DFT results

PBEsol predicts that tetragonal GeGa2Te4 (I-4m2) has a formation energy from the elements of -0.1 eV per atom.
PBE predicts that tetragonal Pb2CuWSe6 (I4/m) (remark: doubtful: it includes the strain energy of another functional's geometry) has a formation energy from the elements of -0.2 eV per atom.
PBE predicts that tetragonal NdNi2Bi2 (P4/nmm) has a formation energy from the elements of -0.3 eV per atom.
r2SCAN+D3(BJ) gives monoclinic ScTaBi2Cl2 (P2/m) a formation energy from the elements of -0.7 eV per atom.
PBE predicts that orthorhombic Pd2GeSi (Pmma) has a formation energy from the elements of -0.4 eV per atom.
rVV10 predicts that cubic In4P3N (P-43m) has a formation energy from the elements of -0.1 eV per atom.
LDA gives trigonal HgZn3S2Se2 (P3m1) a formation energy from the elements of -0.6 eV per atom.
r2SCAN+rVV10 predicts that Pb4Se3Te (P4mm) has a formation energy from the elements of -0.6 eV per atom.
PBE predicts that orthorhombic WMoSi4 (Cmme) has a formation energy from the elements of -0.4 eV per atom.
PET-MAD-S 1.6 (machine-learned potential) gives RbCd2AsS (I-4m2) a formation energy from the elements of -0.6 eV per atom.
PBE predicts that SnSiGe2 (P-4m2) has a formation energy from the elements of 0.1 eV per atom.
SevenNet-l3i5 (machine-learned potential) predicts that orthorhombic HfZr3Se8 (Cmmm) (remark: doubtful: it relaxed to a cell whose proportions differ from the given one's by over 8%) has a formation energy from the elements of -1.1 eV per atom.
RPBE gives tetragonal Ba3Zr3Sn2C2 (P-4m2) a formation energy from the elements of 0.0 eV per atom.
rev-vdW-DF2 gives NiZnPBr (R3m) a formation energy from the elements of -0.2 eV per atom.
MACE-MPA-0 (machine-learned potential) gives cubic TiOSe (F-43m) a formation energy from the elements of -1.2 eV per atom.
PBEsol predicts that tetragonal Ba2ZrHfO6 (P4/mmm) has a formation energy from the elements of -3.4 eV per atom.